Calculated properties

| Formula | Symmetry | Case | Theory | Remark | Surface energy [J/m2] | experiment |
|---|---|---|---|---|---|---|
| B20 CoSi | P213 | (001) surface, 8.8 Å film | r2SCAN meta-GGA | doubtful: it includes the strain energy of another functional's geometry | 2.10 | - |
| tetragonal Mg2Ni (101) | No. 140 | 9.9 Å thin film | MACE-MPA-0 (machine-learned potential) | - | 0.99 | - |
| KNaI2 | R-3m | (11-20) surface, 7.1 Å film | PW91 | doubtful: it includes the strain energy of another functional's geometry | 0.22 | - |
| Sr3Ca2O5 | C2/m | (010) surface, 5.2 Å film | SevenNet-0+D3(BJ) (machine-learned potential) | - | 1.57 | - |
| B20 manganese monosilicide (001) | - | 4.5 Å thin film | DFT (PBE) | - | 2.00 | - |
| orthorhombic chromium tetraboride (110) | No. 71 | 9.7 Å thin film | DFT (PBEsol) | doubtful | 2.65 | - |
| tetragonal Cd2ZnTe3 (100) | No. 119 | 9.1 Å thin film | PET-MAD-S 1.6+D3(BJ) (machine-learned potential) | - | 0.41 | - |
| monoclinic zirconia (001) | - | 7.8 Å thin film | DFT-LDA | doubtful: it includes the strain energy of another functional's geometry | 1.77 | ZrO2 (monoclinic, P21/c): mean surface energy 3.4 J/m² (surface enthalpy, anhydrous surface, averaged over facets, calorimetry on nanoparticles) |
| orthorhombic NiGe | Pnma | (100) surface, 10.8 Å film | PET-OMat-S (machine-learned potential) | - | 1.63 | - |
| Hf2Zr2CN3 | R3m | (11-20) surface, 6.4 Å film | DFT (PBEsol) | - | 3.17 | - |
| monoclinic gallium(III) sulfide (010) | - | 6.4 Å thin film | DFT-LDA | doubtful: it includes the strain energy of another functional's geometry | 0.55 | - |
| rhombohedral lutetium oxyfluoride (0001) | No. 166 | 12.4 Å thin film | LDA (VWN) | doubtful: it includes the strain energy of another functional's geometry | 1.42 | - |
| CoNiGeSi | Pmn21 | (010) surface, 10.7 Å film | DFT (PBE) | - | 2.05 | - |
| MoIr | P-6m2 | (11-20) surface, 8.3 Å film | SCAN | doubtful: it includes the strain energy of another functional's geometry | 3.18 | - |
| TiB | Pnma | (001) surface, 6.8 Å film | DFT (PBE) | doubtful: it includes the strain energy of another functional's geometry | 3.28 | - |
| orthorhombic ScVSi2 (010) | No. 26 | 10.1 Å thin film | DFT-LDA | doubtful: it includes the strain energy of another functional's geometry | 2.24 | - |
| orthorhombic silver thiophosphate (100) | No. 31 | 15.1 Å thin film | r2SCAN meta-GGA | - | 0.32 | - |
| zinc blende gallium nitride (110) | No. 216 | 6.4 Å thin film | DFT (PBE) | - | 1.68 | - |
| CsKSnCl6 | F-43m | (110) surface, 11.2 Å film | WC | doubtful: it includes the strain energy of another functional's geometry | 0.08 | - |
| tetragonal diplatinum silicide (100) | - | 7.9 Å thin film | MACE-MPA-0 (machine-learned potential) | doubtful | 1.41 | - |
| cubic tin disulfide (001) | No. 227 | 5.3 Å thin film | BLYP+D3(BJ) | doubtful: it includes the strain energy of another functional's geometry | 0.59 | - |
| trigonal Sn3SSeTe (11-20) | No. 156 | 6.4 Å thin film | DFT (PBEsol) | - | 0.44 | - |
| MnP-type platinum silicide (100) | - | 14.0 Å thin film | DFT-LDA | doubtful: it includes the strain energy of another functional's geometry | 1.85 | - |
| hexagonal cesium cadmium bromide (10-10) | - | 13.7 Å thin film | PET-MAD-S 1.6 (machine-learned potential) | - | 0.11 | - |
| L12 TaCo3 (111) | No. 221 | 6.2 Å thin film | DFT (PBE) | doubtful: it includes the strain energy of another functional's geometry | 2.96 | - |
| orthorhombic MgZn3O4 (010) | No. 38 | 7.8 Å thin film | AM05 | - | 2.98 | - |
| trigonal Hg2SSe (11-20) | No. 156 | 8.7 Å thin film | DFT (PBE) | - | 0.11 | - |
| orthorhombic indium monoselenide (010) | No. 58 | 22.1 Å thin film | r2SCAN meta-GGA | doubtful: it includes the strain energy of another functional's geometry | 0.68 | - |
| orthorhombic BaFe2S3 (110) | No. 63 | 20.3 Å thin film | MACE-MPA-0 (machine-learned potential) | - | 0.31 | - |
| CoS2 | Pa-3 | (001) surface, 5.4 Å film | PET-OMat-S (machine-learned potential) | - | 0.30 | - |
| hexagonal ZrSiC2 (10-10) | No. 186 | 8.5 Å thin film | DFT (PBE) | doubtful: it includes the strain energy of another functional's geometry | 1.14 | - |
| cubic aluminum (111) | No. 225 | 4.7 Å thin film | r2SCAN meta-GGA | - | 0.90 | Al (Fm-3m): mean surface energy 1.14 J/m² (at 23-32% of melting temperature, possibly oxidized surface, void annealing) |